In5PSb4 (R3m, #160), under biaxial strain of +3% in the (0001) plane
functional: r2SCAN meta-GGA
a-axis length: 4.684 angstrom
c: 54.77 angstrom
density: 5.228 g/cm3
mean NN distance: 2.779 angstrom
shortest bond length from In to its first coordination sphere: 2.568 angstrom
maximum first-shell bond length around indium: 2.859 angstrom

BaTiV2O8 (C2/m)
functional: HSE06 hybrid DFT
E_f: -2.9 eV/atom

MoCu (Pmma), on the lattice of MoPt
functional: N12
density of states within about 0.2 eV of the Fermi energy: 0.822 states/eV per atom
average vF: 3.739 10⁵ m/s

TiNbRu2 (P4/mmm)
functional: PET-OMAD-S (machine-learned potential)
lowest Γ-point phonon frequency excluding acoustic modes (imaginary reported as negative): 125.1 cm⁻¹

ScSb3Se3Te3 (Pm, #6)
functional: r2SCAN+rVV10
me*: 0.30 m_e

K2AgSbO4 (I-4, #82)
functional: HSE06 hybrid DFT
calculated energy gap: 2.5 eV

SnGe4O9 (C2)
functional: r2SCAN meta-GGA
mean clamped-ion dielectric constant: 3.731
static refractive index n(0) averaged over directions: 1.932

GaN (gallium(III) nitride), -2.4% uniaxial strain parallel to [1-100]
functional: r2SCAN meta-GGA
avg. transverse strain εT: 0.605 %